Computed values

Within r2SCAN, Na3BeF5 in P4/nmm is found to have a theoretical density of 2.61 g/cm³, an energy above the lowest-energy combination of other phases of 8 meV/atom and a cohesive energy (E<sub>coh</sub>) of 4.45 eV/atom.
NiAs-type ZrTe in P63/mmc was studied in r2SCAN+D4, where its plasmonic FOM (−Re ε/Im ε) at 633 nm equals 0.00, its reflectance at 633 nm equals 51 % and its solar-weighted absorptance of a planar surface equals 45 %.
Within r2SCAN, V<sub>2</sub>Ni<sub>3</sub>P<sub>3</sub> (vanadium nickel phosphide) in Amm2 is found to have a V/N of 12.6 A^3/atom.
Dion–Jacobson Ta<sub>3</sub>Sr<sub>2</sub>RbO<sub>10</sub> was studied in DD-r2SCANH with spin-orbit coupling, where its theoretical band gap E<sub>g</sub> equals 4.74 eV.